First-principles data

chromium trihydride (CrH3) (R-3c) by a study of an altermagnet's splitting in HSE06 (with r2SCAN+rVV10's k-mesh correction) -> mean altermagnetic splitting in HSE06 0.000 eV